Compound	System	Functional	Remark	Ru 3d5/2 binding energy (referenced to the Fermi level, calibrated to one measured line) [eV]	ΔE_B(Ru 3d5/2) relative to the substrate line [eV]
adsorbate-free Ru(0001)	surface Ru atom (bonded to H and 9 Ru; level with the adsorbate-free surface's top heavy atom; one of 2 alike) beside reacted SiHCl3 (split into Cl2Si (on Ru), H (on Ru) and Cl (on Ru)), surface coverage 0.99 nm⁻²	PBEsol ΔSCF on r2SCAN+rVV10 geometries	its lab check passed, but had no case like this; other products may be lower	279.62	-0.38